Simulation summary

With r2SCAN, we obtain for the (0001) surface of Si (space group P63/mmc) (hexagonal-diamond structure, 19.0 Å slab, cut between atomic planes 2.37 Å apart, reconstructed in a cell of 3.83 × 6.63 Å, for the Si atom 0.50 Å below the outermost atom) (remark: may depend on the slab's thickness) a q<sub>Bader</sub> of -0.34 e and a d<sub>min</sub>(Si-Si) of 2.277 Å.

Calculations on the band of the C-H stretch of CH3 bonded to N (the lower in wavenumber of 2 such; one mode per cell) at the reacting site after the step SiMe3(NMe2) → SiMe3* + NMe2* on bare Mo(110) (1.1 nm² cell) with rev-vdW-DF2 (remark: not checked against measurements; the product may have lower forms) yield an absolute IR intensity A per cell (E-field perpendicular to the surface) of 1.8 km/mol.

With DD-RSH-CAM, we obtain for the I<sub>Se</sub> defect in cristobalite-like GeSe<sub>2</sub> (space group I-42d) (remark: this method missed its lab check) a highest stable defect charge state of 1 e.

Calculations on the reaction CH3C(C)C(C)CH3* → CH3C(C)C(C)CH2* + H* on Al/Ru-terminated RuAl(110) with RPBE//rev-vdW-DF2 yield an activation barrier relative to the adsorbed reactant of 1.25 eV.

Calculations on an O atom (bonded to 3 Al at 1.76 to 1.94 Å; 5.4 Å from the defect's centre; 2.9 Å into the amorphous Al2O3 from the interface at the Si face (0001) of 4H-SiC) at interstitial H (charge +1; 4.0 Å into the amorphous Al2O3 from the interface at the Si face (0001) of 4H-SiC) in a stack of Al<sub>2</sub>O<sub>3</sub> layer on the 4H-SiC(0001) surface with HSE06 (remark: one small model of the interface) yield an IAO atomic charge of oxygen in the electronic ground state of -0.89 e.

With PBEsol, we obtain for 4-atom bismuth cluster on the (111) surface of silver (lowest form found, unreacted with the surface) (remark: the same calculation in r2SCAN+rVV10 missed its lab check) an energy released per atom when isolated adatoms aggregate into the cluster (positive if exothermic) of 0.45 eV, a detachment energy of one atom to an isolated adatom of 0.48 eV, an E<sub>b</sub>/n relative to isolated gas-phase atoms (positive = bound) of 3.25 eV and a reaction energy for dissociation into adsorbed fragments of 2 and 2 atoms of 0.93 eV.

Calculations on supported Zn_5 cluster on bare β-phase Mo<sub>2</sub>N(001) (unreacted with the surface) with r2SCAN+rVV10 (remark: this method missed its lab check; the slab's magnetism may be an artefact) yield an energy difference between heaped or upright and flat-lying structures (former minus latter) of 1.43 eV.

With HSE06 ΔSCF on r2SCAN+rVV10 geometries, we obtain for a C atom (in C10H31N5Ta; bonded to 3 H and N; one of 10 alike) of reacted Ta(NMe2)5 (turned into C10H31N5Ta (with H from the slab, on O)) on hydroxyl-covered monoclinic ZrO<sub>2</sub>(-111) with a bridging OH density of 4.5 × 10¹⁴ cm⁻² (coverage 0.75 per nm²) (remark: its lab check passed, but had no case like this; other products may be lower) a BE(C 1s) relative to E<sub>vac</sub> of the surface prior to adsorption (single-line experimental calibration) of 290.45 eV.

Calculations on a Zn atom (bonded to 2 C, and to N of the surface) of intact adsorbed ZnMe2 on bare TiN(100) (coverage 0.86 per nm²) with r2SCAN+rVV10 yield a Zn-C bond distance of 1.98 Å, an interatomic distance of the Zn-N bond (adsorbate to substrate) of 2.07 Å and a vertical distance above the highest heavy atom of the adsorbate-free surface of 2.0 Å.

Calculations on F<sub>i</sub>-Zr<sub>Si</sub> in alpha-quartz SiO<sub>2</sub> (charge 0, spin 1/2, about C1 symmetry, nucleus: F with 1 O at 2.05 Å, 1 Zr at 2.07 Å and 1 Si at 2.34 Å, part of the defect, 2.05 Å from the atom with the most spin) with HSE06 (remark: in a test radical the isotropic part was over 25% off the all-electron value) yield a ¹⁹F hyperfine A-tensor eigenvalue with the smallest absolute value of -140 MHz, a principal fluorine-19 hyperfine coupling of intermediate magnitude of -145 MHz, a principal value of A(¹⁹F) with the largest magnitude of 1172 MHz and a core-polarisation correction to a<sub>iso</sub>(¹⁹F) of -315 MHz.

Calculations on the reaction Si-C + CH3OH → Si-OCH3 + H-C of one molecule with one Si-C bond in amorphous Si<sub>28</sub>B<sub>24</sub>N<sub>54</sub>C<sub>8</sub>H<sub>10</sub> cell representing SiBCN with 8 at.% H (at one 1.9 Å bond picked as typical, with the attacked Si bonded to 2 N and 2 C, and the leaving C to 2 B and 2 Si at angles of 95°, 115° and 130° to the bond) with rev-vdW-DF2 on r2SCAN+rVV10 geometries (remark: not checked against measurements; the glass is a bond-switching model; other bonds change too; this glass's gap and easiest reactions may be those of defects) yield an energy of the pre-reaction complex relative to the gas-phase molecule and the bare glass of 0.69 eV.

With r2SCAN+rVV10, we obtain for a free-standing (210) slab of antipolar orthorhombic (Pbca) Hf<sub>0.5</sub>Zr<sub>0.5</sub>O<sub>2</sub> with 8 cation layers (indexed on a 10.0 × 5.2 × 5.1 Å cell, Hf and Zr in alternate planes, with 6 H2O taken up on each face per 73 Å² cell) (remark: not checked against measurements; sensitive to the arrangement of H) an average bond length d of OH with 3 cation neighbors on the higher-vacuum-level side of 2.27 Å, a mean q<sub>Bader</sub> of OH bound to 3 cations (face with higher E<sub>vac</sub>) of -0.69 e, an average bond length of 1-fold cation-coordinated H<sub>2</sub>O at the termination with the higher vacuum level of 2.23 Å and a mean QTAIM charge of H<sub>2</sub>O bonded to 1 cation at the surface with the higher vacuum energy level of -0.01 e.

With HSE06, we obtain for a near-interface V_Si for SiO<sub>2</sub> on polar-face 4H-SiC (model 3) (0.6 Å into the 4H-SiC from interface 1, the Si face, (0001), of 4H-SiC against SiO2, at a site bonded to 3 C + 1 O) (remark: one site in one model) an integrated spin density in charge state -3 of 1 Bohr magnetons, a closest C–C distance across the vacancy at charge -3 of 3.28 Å and a peak single-atom spin from Hirshfeld population analysis, on C, in the -3 charge state of 0.57 Bohr magnetons.

With r2SCAN+rVV10, we obtain for the band of the bend of OH bonded to two Hf (the 3rd highest in wavenumber of 3 such; 3 modes per cell) at the reacting site before the step O-H* + O-HfCl3* → (O)2HfCl2* + HCl (earlier: HfCl4 binds at O-H and loses Cl as HCl; one surface proton had also moved) on hydroxylated monoclinic HfO<sub>2</sub>(001) slab carrying 7.6 bridging OH groups per square nanometer (1.1 nm² cell) (remark: not checked against measurements) an absolute IR intensity A per cell (E-field perpendicular to the surface) of 18 km/mol.

Calculations on the Pt<sub>Si</sub> defect in 3C-SiC (3C polytype, charge -1, spin 3/2, about Td symmetry, nucleus: Pt with 4 C at 2.07 Å, part of the defect and with the most spin) with r2SCAN on HSE06 geometries (remark: transition-metal guests' couplings missed their lab check; the orbital term is left out, and may be large; in a test radical the isotropic part was over 25% off the all-electron value) yield an anisotropic ¹⁹⁵Pt hyperfine coupling constant b (A∥ = a + 2b) of 0.00 MHz.

With HSE06-D3//r2SCAN+rVV10, we obtain for HBr adsorbed on bare Ge(111), with adatoms and rest atoms (2×2) (coverage 0.60 per nm², reacted: split into Br (on Ge) and H (on Ge), 1 Br-H bond opened) (remark: the same calculation in r2SCAN+rVV10 missed its lab check; other products may be lower) a reactive chemisorption energy, gas-phase reference (negative = exothermic) of -2.00 eV.